With WC, we obtain for ZnPt₅Sc₂ (space group Pbam) a density of states within about 0.4 eV of the Fermi level of 0.168 states/eV per atom.
Calculations on Bi₂Ni (space group Pa3̄) with MGGAC yield a density of states within about 0.4 eV of the Fermi level of 0.440 states/eV per atom.
Calculations on Sn_Co in C15 Co₂Nb (space group Fd3̄m) (1 in 16) with r2SCAN+rVV10 yield a density of states within about 0.4 eV of the Fermi level of 1.351 states/eV per atom.
With GGA-PBEsol, we obtain for Au₈Cr (space group I4/mmm) a density of states within about 0.4 eV of the Fermi level of 0.395 states/eV per atom, a spin polarisation near the Fermi level of 11.03 % and a largest spin moment on one atom of 3.703 μB.
With GGA-PBEsol, we obtain for Cd_In (site 1 of 5) in AlIn₅N₄As₂ (space group P3m1) (1 in 15) a density of states within about 0.4 eV of the Fermi level of 0.190 states/eV per atom.
Calculations on MoTiS₂Te₂ (space group P6̄m2) with DFT-LDA yield a density of states within about 0.4 eV of the Fermi level of 0.596 states/eV per atom and a largest spin moment on one atom of 0.000 μB.
Calculations on Li_Zn in ZnIrNb (space group P6̄2m) (1 in 9) with r²SCAN yield a density of states within about 0.4 eV of the Fermi level of 0.644 states/eV per atom.
Calculations on a neutral Zn-on-Zr antisite in ZrAuZn4 (space group P6/mmm) (36-atom cell) with HSE yield a density of states within about 0.4 eV of the Fermi level of 0.288 states/eV per atom.
With DFT-LDA, we obtain for neutral Va_C in FeYC (space group P4₂/mmc) (24-atom cell) a density of states within about 0.4 eV of the Fermi level of 0.951 states/eV per atom, a spin polarisation near the Fermi level of -43.41 %, a net spin moment of the cell of 11.28 μB and a largest spin moment on one atom of 2.454 μB.
Calculations on Ga₃WHf₂ (space group R3̄m) with DFT-LDA yield a density of states within about 0.4 eV of the Fermi level of 0.543 states/eV per atom.
With N12, we obtain for Sc4AuGa3 (space group Pmm2) a density of states within about 0.4 eV of the Fermi level of 0.881 states/eV per atom.
Calculations on neutral Y_Mg (next to 10 Mg, 1 Mn and 1 Y) in MnYMg₁₄ (space group P6̄m2) (32-atom cell) with GGA-PBEsol yield a density of states within about 0.4 eV of the Fermi level of 0.599 states/eV per atom, a spin polarisation near the Fermi level of -13.68 %, a net spin moment of the cell of 7.808 μB and a largest spin moment on one atom of 3.942 μB.
Calculations on Zn_Au (site 2 of 5) in Au₁₅Pt (space group P6̄m2) (2.22% Zn) with r²SCAN yield a density of states within about 0.4 eV of the Fermi level of 0.292 states/eV per atom.
Calculations on neutral Va_In in InSr₂As₂ (space group Cc) (30-atom cell) with GGA-PBEsol yield a density of states within about 0.4 eV of the Fermi level of 0.221 states/eV per atom.
Calculations on AlMg₃Co₆Si₂ (space group Immm) with DFT-LDA yield a density of states within about 0.4 eV of the Fermi level of 0.396 states/eV per atom.
With rSCAN, we obtain for a neutral Al-on-W antisite in W2Al5 (space group P4/mbm) (42-atom cell) a density of states within about 0.4 eV of the Fermi level of 0.347 states/eV per atom.